a-InGaZnO₄ (low density, 5.24 g/cc), In atom (bonded to 5 O at 2.08 to 2.19 Å), defect-free quenched configuration #6; r2SCAN with semicore states (remark: such values missed their lab check, which had only other elements; a learned potential made the glass; the sign means little, as η is near 1); QCC C_Q for In-115: -268 MHz